Simulation summary

Q: What does PET-OMat-S (machine-learned potential) give for BaSrSn in #129?
A: The minimum optical phonon frequency ω_min at the Γ point (imaginary modes negative) is 40.03 1/cm.

Q: What does r2SCAN give for MgCu2Zn2O5 in R3m (on the lattice of MgCd2Zn2O5)?
A: The minimum optical phonon frequency ω_min at the Γ point (imaginary modes negative) is 59.25 1/cm.

Task: estimate the PET-OMat-S (machine-learned potential) result for Zr5Mo in #12 (biaxial ε_∥ = +1.2%, (001) plane).
Answer: minimum optical phonon frequency ω_min at the Γ point (imaginary modes negative) 42.70 1/cm

Task: estimate the r2SCAN result for Hf4RhZn in #123.
Answer: minimum optical phonon frequency ω_min at the Γ point (imaginary modes negative) 61.97 1/cm